Simulation summary

Calculations on Co3V4Ta2C3 in No. 15 with r2SCAN yield a Fermi-level DOS projected onto Ta 5d orbitals (per eV per Ta atom) of 0.60, a Fermi-level DOS projected onto V 3d orbitals (per eV per V atom) of 0.72, a Fermi-level DOS projected onto Co 3d orbitals (per eV per Co atom) of 0.53 and a Fermi-level DOS projected onto C 2p orbitals (per eV per C atom) of 0.071.
With r2SCAN, we obtain for GaIn6Mg in No. 123 a magnitude of the Ga quadrupole coupling constant of 4.79 MHz and a Ga NQR frequency ν_NQR (highest line) of 2.39 MHz.
Calculations on Ru3Ta2Ca in No. 123 with r2SCAN (remark: metallic, and in good metals electrons carry most of the heat) yield a bulk/shear modulus ratio of 1.77, a longitudinal acoustic velocity of 4.83 km s⁻¹, a transverse acoustic velocity of 2.74 km s⁻¹, an average sound speed v_avg of 3.05 km s⁻¹, a θ_D of 352 K and a minimal lattice thermal conductivity (k_min) of 0.86 W m-1 K-1.
Calculations on Cs3K2AgCl6 in C2/m with r²SCAN+rVV10 yield an electron density-of-states effective mass of 0.45 m0, a CB effective density of states at 300 K of 7.5e+18 cm⁻³, a splitting between the lowest and second-lowest conduction bands of 1.65 eV, an effective hole mass for density of states calculations of 20 m0, an effective valence band density of states (300 K) of 2.2e+21 cm⁻³ and an energy separation between the two highest valence bands of 0.09 eV.
With r2SCAN, we obtain for FeY2Si2 in No. 71 a zz component of the Y electric-field-gradient tensor in its principal axis system of -0.83 ×10²¹ V/m², an Y quadrupolar asymmetry parameter η_Q of 0.15, a zz component of the Fe electric-field-gradient tensor in its principal axis system of -4.69 ×10²¹ V/m², a Fe quadrupolar asymmetry parameter η_Q of 0.65, a zz component of the Si electric-field-gradient tensor in its principal axis system of 4.61 ×10²¹ V/m² and a Si quadrupolar asymmetry parameter η_Q of 0.32.
Calculations on AgLi2KI4 in No. 121 with r²SCAN+rVV10 yield a volume per atom of 33.9 A^3/atom.
Calculations on CuIrMg3 in No. 63 with r2SCAN yield a 400–700 nm absorption cross section per volume of a sphere in water in the small-particle limit of 22 μm²/μm³ and a 700–1350 nm absorption cross section per volume of a sphere in water in the small-particle limit of 4.1 μm²/μm³.
With r²SCAN+U, we obtain for NaFeAsO4F in No. 15 an energy separation to the next valence band of the same spin of 0.09 eV.
With r2SCAN, we obtain for Y4IrGe3 in Pmm2 a Fermi-level DOS projected onto Y 4d orbitals (per eV per Y atom) of 0.72, a Fermi-level DOS projected onto Ir 5d orbitals (per eV per Ir atom) of 0.54, a Fermi-level DOS projected onto Ge 4s orbitals (per eV per Ge atom) of 0.016 and a Fermi-level DOS projected onto Ge 4p orbitals (per eV per Ge atom) of 0.30.
With r²SCAN+rVV10, we obtain for NO4SCl in No. 14 a nitrogen 2p occupation number per atom of 2.4, a mean energy of the filled nitrogen 2p states measured from the valence band edge of -8.28 eV, a sulfur 3p occupation number per atom of 1.4, a mean energy of the filled sulfur 3p states measured from the valence band edge of -5.62 eV, a chlorine 3p occupation number per atom of 5.2 and a mean energy of the filled chlorine 3p states measured from the valence band edge of -1.37 eV.
Calculations on MnCuLa2Sr2O8 in No. 47 with r²SCAN+U yield a maximum spin moment within an atomic sphere of 3.16 μB.
Calculations on CuIrLaCa in No. 38 with r2SCAN yield a Drude plasma energy ħΩ_p of 3.54 eV, an RMS Fermi velocity of 4.59 ×10⁵ m/s, an interconnect figure of merit ρλ of 19.1 ×10⁻¹⁶ Ω m², an ω_p,min of 2.51 eV, a maximum plasma energy ħω_p of 4.68 eV and a product of resistivity and electron mean free path along the most favourable axis of 12.0 ×10⁻¹⁶ Ω m².